According to r2SCAN with spin-orbit coupling, SnPo (R3̄m, no. 166) has a signed inversion gap at the r2SCAN level (positive if normal, negative if inverted) of -0.79 eV. According to r2SCAN with spin-orbit coupling, BaTlP (P6₃/mmc, no. 194) has a signed inversion gap at the r2SCAN level (positive if normal, negative if inverted) of -1.07 eV. At the r2SCAN with spin-orbit coupling level, Na₄HgBi₂ (R3̄m, no. 166) shows a signed inversion gap at the r2SCAN level (positive if normal, negative if inverted) of 0.15 eV. At the r2SCAN with spin-orbit coupling level, Na₂AgSb (R3m, no. 160) shows a signed inversion gap at the r2SCAN level (positive if normal, negative if inverted) of -0.03 eV. According to r2SCAN with spin-orbit coupling, RbSnBi (P6̄m2, no. 187) has a signed inversion gap at the r2SCAN level (positive if normal, negative if inverted) of -0.66 eV. At the r2SCAN with spin-orbit coupling level, Os2TaGa (Fm-3m) shows a signed inversion gap at the r2SCAN level (positive if normal, negative if inverted) of 0.53 eV. At the r2SCAN with spin-orbit coupling level, SrPb₂As₂ (R3̄m, no. 166) shows a signed inversion gap at the r2SCAN level (positive if normal, negative if inverted) of -0.22 eV. According to r2SCAN with spin-orbit coupling, SrMgSn (Pnma, no. 62) has a signed inversion gap at the r2SCAN level (positive if normal, negative if inverted) of 1.09 eV. At the r2SCAN with spin-orbit coupling level, YIrTe (F4̄3m, no. 216) shows a signed inversion gap at the r2SCAN level (positive if normal, negative if inverted) of -0.62 eV. At the r2SCAN with spin-orbit coupling level, Li₂AuBi (F4̄3m, no. 216) shows a signed inversion gap at the r2SCAN level (positive if normal, negative if inverted) of -2.52 eV. According to r2SCAN with spin-orbit coupling, plattnerite (PbO₂) has a signed inversion gap at the r2SCAN level (positive if normal, negative if inverted) of -0.43 eV. At the r2SCAN with spin-orbit coupling level, GeSb2Se4 (R-3m) shows a signed inversion gap at the r2SCAN level (positive if normal, negative if inverted) of 0.29 eV.